We ran r2SCAN + SOC on orthorhombic InAsSe (space group Pnma, orthorhombic) (remark: The undoped crystal's own electrons and holes change the coefficient by 10 μV/K or more up to 10¹⁸ per cm³ at 900 K, and the second set's often at heavier doping and lower temperature too. Those values hang on the gap, and on giving electrons and holes the same relaxation time. r2SCAN usually makes a gap too narrow. HSE06 gives these bands a gap of 1.22 eV) and found that its undoped carriers of each sign (600 K) is 6.3e+15 per cm³ and its undoped carriers of each sign (900 K) is 2.6e+17 per cm³.
We ran HSE06 + SOC on rhombohedral Bi$_{2}$Se$_{2}$S (space group R3m, rhombohedral) and found that its undoped carriers of each sign (300 K) is 2.9e+15 per cm³, its undoped carriers of each sign (600 K) is 4.8e+17 per cm³ and its undoped carriers of each sign (900 K) is 4.2e+18 per cm³.
We ran r2SCAN + SOC on cubic Ba$_{4}$O$_{3}$ (space group P$\bar{4}$3m, cubic) (remark: The undoped crystal's own electrons and holes change the coefficient by 10 μV/K or more up to 10¹⁸ per cm³ at 300 K, up to 10¹⁹ at 600 K and up to 10²⁰ at 900 K, and the second set's often at heavier doping and lower temperature too. Those values, of which some even have their sign reversed, hang on the gap, and on giving electrons and holes the same relaxation time. r2SCAN usually makes a gap too narrow. HSE06 gives these bands a gap of 0.46 eV) and found that its undoped carriers of each sign (300 K) is 9.8e+16 per cm³, its undoped carriers of each sign (600 K) is 7.1e+18 per cm³ and its undoped carriers of each sign (900 K) is 4e+19 per cm³.
We ran r2SCAN + SOC on HoPtBi (space group F-43m) (remark: The undoped crystal's own electrons and holes change the coefficient by 10 μV/K or more up to 10¹⁹ per cm³ at 300 K, up to 10²⁰ at 600 K and up to 10²⁰ at 900 K, and the second set's often at heavier doping and lower temperature too. Those values, of which some even have their sign reversed, hang on the overlap, and on giving electrons and holes the same relaxation time. In the DFT code and without spin-orbit coupling, HSE06 gives these bands no gap) and found that its undoped carriers of each sign (300 K) is 1.8e+19 per cm³, its undoped carriers of each sign (600 K) is 3.5e+19 per cm³ and its undoped carriers of each sign (900 K) is 6.1e+19 per cm³.
We ran HSE06 + SOC on monoclinic CuAuSe$_{4}$ (space group P2$_{1}$/m, monoclinic) and found that its undoped carriers of each sign (300 K) is 5.5e+14 per cm³, its undoped carriers of each sign (600 K) is 2.2e+17 per cm³ and its undoped carriers of each sign (900 K) is 2.3e+18 per cm³.
We ran HSE06 + SOC on tetragonal Rh$_{2}$TeO$_{6}$ (space group P4$_{2}$/mnm, tetragonal) and found that its undoped carriers of each sign (900 K) is 6.2e+16 per cm³.
When hexagonal HgS (space group P6$_{3}$/m, hexagonal) is calculated with r2SCAN + SOC (remark: The undoped crystal's own electrons and holes change the coefficient by 10 μV/K or more up to 10¹⁸ per cm³ at 300 K, up to 10¹⁹ at 600 K and up to 10²⁰ at 900 K, and the second set's often at heavier doping and lower temperature too. Those values, of which some even have their sign reversed, hang on the gap, and on giving electrons and holes the same relaxation time. r2SCAN usually makes a gap too narrow. HSE06 gives these bands a gap of 0.67 eV), the undoped carriers of each sign (300 K) is 3.4e+17 per cm³, the undoped carriers of each sign (600 K) is 2.8e+18 per cm³ and the undoped carriers of each sign (900 K) is 8e+18 per cm³.
We ran r2SCAN + SOC on K3AuGe4 (space group Pmmn) (remark: The undoped crystal's own electrons and holes change the coefficient by 10 μV/K or more up to 10¹⁸ per cm³ at 900 K, and the second set's often at heavier doping and lower temperature too. Those values hang on the gap, and on giving electrons and holes the same relaxation time. r2SCAN usually makes a gap too narrow. HSE06 gives these bands a gap of 1.13 eV) and found that its undoped carriers of each sign (600 K) is 2.6e+16 per cm³ and its undoped carriers of each sign (900 K) is 8.5e+17 per cm³.
When trigonal LaCuZnP$_{2}$ (space group P3m1, trigonal) is calculated with r2SCAN + SOC (remark: The undoped crystal's own electrons and holes change the coefficient by 10 μV/K or more up to 10¹⁸ per cm³ at 300 K, up to 10¹⁹ at 600 K and up to 10²⁰ at 900 K, and the second set's often at heavier doping and lower temperature too. Those values, of which some even have their sign reversed, hang on the gap, and on giving electrons and holes the same relaxation time. r2SCAN usually makes a gap too narrow. HSE06 gives these bands a gap of 0.48 eV), the undoped carriers of each sign (300 K) is 1.6e+17 per cm³, the undoped carriers of each sign (600 K) is 5.5e+18 per cm³ and the undoped carriers of each sign (900 K) is 2.5e+19 per cm³.
We ran r2SCAN + SOC on trigonal AsTe (space group P$\bar{3}$m1, trigonal) (remark: The undoped crystal's own electrons and holes change the coefficient by 10 μV/K or more up to 10¹⁹ per cm³ at 300 K, up to 10²⁰ at 600 K and up to 10²⁰ at 900 K, and the second set's often at heavier doping and lower temperature too. Those values, of which some even have their sign reversed, hang on the overlap, and on giving electrons and holes the same relaxation time. r2SCAN can close a real gap. HSE06 gives these bands no gap) and found that its undoped carriers of each sign (300 K) is 2e+19 per cm³, its undoped carriers of each sign (600 K) is 6.1e+19 per cm³ and its undoped carriers of each sign (900 K) is 1.2e+20 per cm³.
When tetragonal MgHfNi$_{2}$Bi$_{2}$ (space group I$\bar{4}$2d, tetragonal) is calculated with r2SCAN + SOC (remark: The undoped crystal's own electrons and holes change the coefficient by 10 μV/K or more up to 10¹⁸ per cm³ at 300 K, up to 10¹⁹ at 600 K and up to 10²⁰ at 900 K, and the second set's often at heavier doping and lower temperature too. Those values hang on the gap, and on giving electrons and holes the same relaxation time. HSE06 gives these bands a gap of 0.26 eV), the undoped carriers of each sign (300 K) is 3.8e+17 per cm³, the undoped carriers of each sign (600 K) is 9.2e+18 per cm³ and the undoped carriers of each sign (900 K) is 3.9e+19 per cm³.
We ran r2SCAN + SOC on Ag5SbS4 (space group Cmc21) (remark: The undoped crystal's own electrons and holes change the coefficient by 10 μV/K or more up to 10¹⁸ per cm³ at 900 K, and the second set's often at heavier doping and lower temperature too. Those values hang on the gap, and on giving electrons and holes the same relaxation time. r2SCAN usually makes a gap too narrow. HSE06 gives these bands a gap of 1.54 eV) and found that its undoped carriers of each sign (600 K) is 4e+15 per cm³ and its undoped carriers of each sign (900 K) is 2.2e+17 per cm³.
When monoclinic AgCuGa$_{2}$Te$_{2}$Se$_{2}$ (space group C2, monoclinic) is calculated with r2SCAN + SOC (remark: The undoped crystal's own electrons and holes change the coefficient by 10 μV/K or more up to 10¹⁸ per cm³ at 600 K and up to 10¹⁹ at 900 K, and the second set's often at heavier doping and lower temperature too. Those values, of which some even have their sign reversed, hang on the gap, and on giving electrons and holes the same relaxation time. r2SCAN usually makes a gap too narrow. HSE06 gives these bands a gap of 1.07 eV), the undoped carriers of each sign (300 K) is 1.4e+14 per cm³, the undoped carriers of each sign (600 K) is 7.2e+16 per cm³ and the undoped carriers of each sign (900 K) is 8.8e+17 per cm³.
When CdGa4As4Se (space group R3m) is calculated with r2SCAN + SOC (remark: The undoped crystal's own electrons and holes change the coefficient by 10 μV/K or more up to 10¹⁸ per cm³ at 900 K, and the second set's often at heavier doping and lower temperature too. Those values hang on the gap, and on giving electrons and holes the same relaxation time. r2SCAN usually makes a gap too narrow. HSE06 gives these bands a gap of 1.04 eV), the undoped carriers of each sign (600 K) is 1e+16 per cm³ and the undoped carriers of each sign (900 K) is 1.8e+17 per cm³.
We ran HSE06 + SOC on tetragonal TaP (space group I4$_{1}$md, tetragonal) and found that its undoped carriers of each sign (300 K) is 3.6e+19 per cm³, its undoped carriers of each sign (600 K) is 7.8e+19 per cm³ and its undoped carriers of each sign (900 K) is 1.5e+20 per cm³.
We ran r2SCAN + SOC on orthorhombic Ca$_{5}$Te$_{4}$Se (space group Immm, orthorhombic) and found that its undoped carriers of each sign (900 K) is 1.8e+15 per cm³.